{"formula": "V2Al intermetallic", "sg": "I4/mmm, no. 139", "xc": "PBEsol", "bulk modulus B [GPa]": 160}
{"formula": "hexagonal close-packed Ba", "case": "relaxed from Cmcm", "xc": "PET-OMAD-S (machine-learned potential)", "bulk modulus B [GPa]": 7, "measured": "Ba (bcc, Im-3m): bulk modulus 10.3 GPa (298 K, annealed)"}
{"formula": "AlLa2 intermetallic", "sg": "P4/mmm, no. 123", "xc": "HSE06", "bulk modulus B [GPa]": 36}
{"formula": "AlGa3P2Bi2", "sg": "C2, no. 5", "xc": "PET-MAD-S 1.6 (machine-learned potential)", "bulk modulus B [GPa]": 58}
{"formula": "copper cadmium indium selenide Cu2CdIn2Se5", "sg": "Cm, no. 8", "xc": "MACE-MPA-0+D3(BJ) (machine-learned potential)", "bulk modulus B [GPa]": 57}
{"formula": "hafnium zirconium vanadium nitride HfZrVN3", "sg": "P3m1, no. 156", "xc": "PET-OMat-S (machine-learned potential)", "remark": "not the ground state", "bulk modulus B [GPa]": 233}
{"formula": "TaCu3 intermetallic", "sg": "P-6m2, no. 187", "xc": "PBEsol", "bulk modulus B [GPa]": 162}
{"formula": "tantalum chromium carbide TaCrC", "sg": "P3m1, no. 156", "xc": "PBEsol", "bulk modulus B [GPa]": 258}
{"formula": "Zn3HgS2Te2", "sg": "R3m, no. 160", "xc": "PBEsol", "bulk modulus B [GPa]": 55}
{"formula": "zirconium platinum sulfide ZrPt3S8", "sg": "P-3m1, no. 164", "xc": "rVV10", "bulk modulus B [GPa]": 45}
{"formula": "Rh6CuNiAl4 intermetallic", "sg": "I4/mmm, no. 139", "xc": "PBEsol", "bulk modulus B [GPa]": 217}
{"formula": "Sc2ZrCu3", "sg": "P4/mmm", "xc": "PBEsol", "bulk modulus B [GPa]": 106}